Simulation summary

HSE06 hybrid DFT run on Ti2NP in P63/mmc finished: formation energy per atom = -1.5 eV/atom
HSE06 hybrid DFT run on Ba₂O₉Sn₂SrTi in P3̄m1 finished: formation energy per atom = -2.6 eV/atom
HSE06 hybrid DFT run on Cu₂InMg in P4/mmm finished: formation energy per atom = -0.1 eV/atom
PET-MAD-S 1.6 (machine-learned potential) run on ordered Mg₀.₅Zn₀.₅SnTe₂ in C2/m finished: formation energy per atom = -0.4 eV/atom
r2SCAN+rVV10 run on AlCu₂Pt in F4̄3m finished: formation energy per atom = -0.5 eV/atom
DFT-LDA run on Bi₄GeHg₂Pb in I4̄ (remark: doubtful: it includes the strain energy of another functional's geometry) finished: formation energy per atom = 0.2 eV/atom
r2SCAN meta-GGA run on NaAgCdGeSe4 in I-4 finished: formation energy per atom = -0.6 eV/atom
DFT (PBEsol) run on C₂Ta₃Ti in Pm finished: formation energy per atom = -0.7 eV/atom
AM05 run on BiK₂S₄Y in P2/m (remark: doubtful: it includes the strain energy of another functional's geometry) finished: formation energy per atom = -1.3 eV/atom
DFT-LDA run on CrMn₂Ni in Fm3̄m (remark: doubtful) finished: formation energy per atom = 0.1 eV/atom
DFT-LDA run on Ba₃O₉W₂ in R3̄m finished: formation energy per atom = -3.2 eV/atom
r2SCAN+SOC run on Zr2AgAl in P4/mmm finished: formation energy per atom = -0.3 eV/atom
r2SCAN meta-GGA run on GePdZr in P6̄m2 finished: formation energy per atom = -0.8 eV/atom
r2SCAN meta-GGA run on ordered LaCuAl₂.₅Ga₀.₅ in Amm2 finished: formation energy per atom = -0.6 eV/atom
HSE06 hybrid DFT run on Y2ZnSi in Amm2 finished: formation energy per atom = -0.7 eV/atom
r2SCAN meta-GGA run on CdHg2S2Se in C2 finished: formation energy per atom = -0.4 eV/atom
DFT (PBEsol) run on Br₂CaH₄S₂ in C2/m finished: formation energy per atom = -0.8 eV/atom
DFT (PBEsol) run on Cu₂KRbTe₄Zr in P2 finished: formation energy per atom = -0.7 eV/atom
SCAN+rVV10 run on AgAl₂PdTi₂ in P6̄m2 finished: formation energy per atom = -0.5 eV/atom
PET-MAD-S 1.6 (machine-learned potential) run on N₃VW₂ in R32 finished: formation energy per atom = -0.6 eV/atom
PET-MAD-S 1.6 (machine-learned potential) run on ordered CuS₀.₅Te₀.₅ in R3m finished: formation energy per atom = -0.2 eV/atom
BEEF-vdW run on KS₂Y in P3̄m1 finished: formation energy per atom = -2.0 eV/atom
MACE-MPA-0 (machine-learned potential) run on MgTa2C in R3m finished: formation energy per atom = -0.3 eV/atom
PET-MAD-S 1.6 (machine-learned potential) run on ordered Al₀.₆₂₅In₀.₃₇₅ in Amm2 (remark: doubtful: it relaxed to a cell whose proportions differ from the given one's by over 8%) finished: formation energy per atom = 0.2 eV/atom
N12 run on Nb4ZnAlC2 in P-6m2 finished: formation energy per atom = -0.5 eV/atom
r2SCAN meta-GGA run on ordered Cd₀.₂Zn₀.₈Se₀.₆Te₀.₄ in Imm2 finished: formation energy per atom = -0.7 eV/atom
DFT (PBEsol) run on AuNa₂O₂Rb in Pnnm finished: formation energy per atom = -1.1 eV/atom
r2SCAN meta-GGA run on FrAsN2 in Fd-3m finished: formation energy per atom = 0.3 eV/atom
optB88-vdW run on W2TiCr3 in Amm2 (remark: doubtful: it includes the strain energy of another functional's geometry) finished: formation energy per atom = 0.0 eV/atom
DFT (PBEsol) run on BIn₂LaPt₂ in P4/mmm finished: formation energy per atom = -0.5 eV/atom
r2SCAN meta-GGA run on BiH₄P₃Ra₄ in R3m finished: formation energy per atom = -0.7 eV/atom
N12 run on CaSSeZn in P4̄m2 finished: formation energy per atom = -1.1 eV/atom